Calculated properties

| Formula | Symmetry | System | Theory | Remark | Result |
|---|---|---|---|---|---|
| HfSiC2 | R3m, #160 | uniaxially strained by +2.25% along [0001] | r2SCAN meta-GGA | - | unit-cell edge length a 3.284 angstrom; c-axis length 68.00 angstrom; mass density 7.233 g/cm³; mean nearest-neighbour distance 1.998 angstrom; shortest Si–neighbor distance in the first coordination shell 1.904 angstrom; maximum first-shell Si–neighbour separation r_max 1.994 angstrom |
| Al8Fe4Hf | I4/mmm, #139 | at 5 gigapascals | HSE06 hybrid DFT | - | net magnetic moment μ 0.6 μB per atom |
| W5Ti4 | P-3m1, #164 | (10-10) biaxial strain, ε = -1% | r2SCAN meta-GGA | - | c-axis length 7.986 angstrom; mass density 12.93 g/cm³; mean nearest-neighbour distance 2.589 angstrom; shortest Ti–neighbor distance in the first coordination shell 2.577 angstrom; maximum first-shell Ti–neighbour separation r_max 3.192 angstrom; strain component in the direction normal to (10-10) 0.976 % |
| InIrCa2O6 | C2/m, #12 | - | vdW-DF-C09 | - | density of electronic states g(E) within roughly 0.2 eV on either side of the Fermi level 0.515 states/eV per atom; spin polarization ratio near the Fermi energy -58.10 %; largest single-site spin moment (m_max) 0.986 μ_B |
| dilithium cyanamide (Li2CN2) | I4/mmm, #139 | (001) biaxial strain, ε = -1% | r2SCAN meta-GGA | - | computed electronic band gap 4.1 eV |
| SnCdAg2S2Se2 | Aem2, #39 | - | LAK | doubtful: it includes the strain energy of another functional's geometry | configurational energy (Fmm2 ordering taken as zero) 96.17 meV atom⁻¹ |
| Bi2Ni2Pd2Zr3Sb2 | Pm, #6 | - | r2SCAN meta-GGA | - | volume per atom 21 Å³ per atom |
| ScYLa2O6 | P21/c, #14 | (001) in-plane biaxial strain of +1.6%, no out-of-plane cell relaxation | MACE-MPA-0+D3(BJ) (machine-learned potential) | - | total energy per atom referenced to zero strain 8.099 meV atom⁻¹; average in-plane stress (tensile positive) 5.477 GPa |
| TaPd3TeSe7 | Pm, #6 | with the lattice vectors of Pt3TaTeSe7 | rVV10 | - | density of electronic states g(E) within roughly 0.4 eV on either side of the Fermi level 0.469 states/eV per atom |
| GaCo9Sc2 | P4/mmm, #123 | - | BEEF-vdW | - | volume per atom 13 Å³ per atom |
| Ga2YB2N5 | R3m | - | PET-MAD-S 1.6 (machine-learned potential) | - | frequency of the lowest Γ-point optical mode (negative values denote imaginary frequencies) -86.06 cm⁻¹ |
| SnAlCa6O2 | Fm-3m, #225 | (001) in-plane biaxial strain of +3%, no out-of-plane cell relaxation | r2SCAN meta-GGA | - | mean nearest-neighbour distance 2.652 angstrom; shortest Sn–neighbor distance in the first coordination shell 3.464 angstrom; maximum first-shell Sn–neighbour separation r_max 3.515 angstrom |